The (010) surface of FeB-type TiSi (Pnma) (9.1 Å film) was studied in GGA-PBE, where its surface energy equals 1.91 J/m².
Within optB88-vdW, the (010) surface plane of orthorhombic ordered Ge₀.₅Si₀.₅O₂ (Cmmm) (6.1 Å thick film) (remark: doubtful: it includes the strain energy of another functional's geometry) is found to have a surface energy of 1.08 J/m².
Measurements on Bi (phase not stated) find a mean surface energy of 0.55 J/m² (523 K, approximate value). The (0001) surface plane of rhombohedral Bi (3.9 Å thick film) was studied in WC (remark: doubtful: it includes the strain energy of another functional's geometry), where its surface energy equals 0.28 J/m².
Within GGA-PBE, the (110) surface plane of tetragonal ordered PbS₀.₅Se₀.₅ (P4mm) (9.2 Å thick film) is found to have a surface energy of 0.22 J/m².
The (110) surface plane of cubic HfCoSi (F4̄3m) (10.1 Å thick film) was studied in PET-OMat-S (machine-learned potential), where its surface energy equals 1.59 J/m².
Experiment gives Al2O3 (phase not stated) a mean surface energy of 0.905 J/m² (polycrystal). Within rigid-ion Morse (force field), the (112̄0) surface plane of rhombohedral Al₂O₃ (R3m) (9.1 Å thick film) is found to have a surface energy of 2.47 J/m².
Within PET-OMAD-S (machine-learned potential), the (001) surface plane of AuCd-type MoIr (14.4 Å thick film) is found to have a surface energy of 2.65 J/m².
Within LAK, the (010) surface plane of monoclinic ordered Hf₀.₅Zr₀.₅O₂ (P2₁/m) (7.2 Å thick film) (remark: doubtful: it includes the strain energy of another functional's geometry) is found to have a surface energy of 1.25 J/m².
Within LDA, the (010) surface of Ga3PAs2 (Imm2) (18.0 Å film) (remark: doubtful: it includes the strain energy of another functional's geometry) is found to have a surface energy of 0.81 J/m².
The (100) surface of MgPb (C2/m) (16.4 Å film) was studied in vdW-DF2 (remark: doubtful: it includes the strain energy of another functional's geometry), where its surface energy equals 0.29 J/m².
The (001) surface plane of orthorhombic MoB (4.6 Å thick film) was studied in GGA-PBE (remark: doubtful: it includes the strain energy of another functional's geometry), where its surface energy equals 3.42 J/m².
Within LDA, the (100) surface of anatase-type SnO2 (I41/amd) (8.0 Å film) is found to have a surface energy of 1.21 J/m².
Within GGA-PBE, the (11-20) surface of delafossite CuInO2 (R-3m) (6.7 Å film) is found to have a surface energy of 0.80 J/m².
The (100) surface plane of orthorhombic ZrTiN (Pmn2₁) (4.7 Å thick film) was studied in GGA-PBE (remark: doubtful: it includes the strain energy of another functional's geometry), where its surface energy equals 2.37 J/m².
The (110) surface plane of orthorhombic TiWGe₂Si₂ (F222) (4.1 Å thick film) was studied in r2SCAN+D3(BJ)-ATM, where its surface energy equals 1.99 J/m².
The (112̄0) surface plane of NiAs-type CrTe (8.1 Å thick film) was studied in GGA-PBEsol, where its surface energy equals 0.67 J/m².
Within LDA, the (110) surface of Cs3BrI2 (P4/mmm) (6.3 Å film) (remark: doubtful: it includes the strain energy of another functional's geometry) is found to have a surface energy of 0.18 J/m².
Within CHGNet 0.3.0 (machine-learned potential), the (001) surface of alpha-PbF2 (Pnma) (11.7 Å film) is found to have a surface energy of 0.16 J/m².
The (100) surface plane of tetragonal ZrGeO₄ (I4̄m2) (5.8 Å thick film) was studied in rigid-ion Morse (force field), where its surface energy equals 1.81 J/m².
Within GGA-PBEsol, the (110) surface plane of beta-HgS (10.4 Å thick film) is found to have a surface energy of 0.25 J/m².
Within optB86b-vdW, the (001) surface plane of orthorhombic HfTa₂Ge₂Si₄ (C222) (13.4 Å thick film) (remark: doubtful: it includes the strain energy of another functional's geometry) is found to have a surface energy of 2.73 J/m².
Within rev-vdW-DF2, the (100) surface plane of tetragonal LaIrGe₃ (I4mm) (6.7 Å thick film) (remark: doubtful: it includes the strain energy of another functional's geometry) is found to have a surface energy of 1.13 J/m².
Within GGA-PBE, the (112̄0) surface plane of trigonal MgCdZnTe₃ (P3m1) (4.5 Å thick film) is found to have a surface energy of 0.19 J/m².
Within PET-OMAD-S+D3(BJ) (machine-learned potential), the (0001) surface plane of β-Ge₃N₄ (P6₃/m) (7.8 Å thick film) is found to have a surface energy of 2.41 J/m².
The (110) surface plane of TiN (10.4 Å thick film) was studied in GGA-PBE (remark: doubtful: it includes the strain energy of another functional's geometry), where its surface energy equals 2.68 J/m².
Within GGA-PBEsol, the (010) surface plane of orthorhombic AgInS₂ (8.2 Å thick film) is found to have a surface energy of 0.39 J/m².
The (001) surface plane of pyrite-type CuS₂ (8.6 Å thick film) was studied in LDA, where its surface energy equals 0.43 J/m².
The (110) surface of zinc-blende InSb (F-43m) (11.5 Å film) was studied in LAK (remark: doubtful: it includes the strain energy of another functional's geometry), where its surface energy equals 0.44 J/m².
Within GGA-PBE, the (11-20) surface of PTaC2 (R3m) (15.2 Å film) (remark: doubtful: it includes the strain energy of another functional's geometry) is found to have a surface energy of 0.64 J/m².
Within MACE-MPA-0 (machine-learned potential), the (101̄0) surface plane of trigonal HfNb₂CN₂ (P3̄m1) (5.5 Å thick film) is found to have a surface energy of 2.26 J/m².
The (010) surface plane of orthorhombic ordered Zr₀.₅Ti₀.₅Si (Pmc2₁) (15.4 Å thick film) was studied in PET-MAD-S 1.6 (machine-learned potential), where its surface energy equals 2.38 J/m².
Within MACE-MPA-0 (machine-learned potential), the (010) surface plane of monoclinic InAl₅ (C2/m) (4.5 Å thick film) is found to have a surface energy of 0.88 J/m².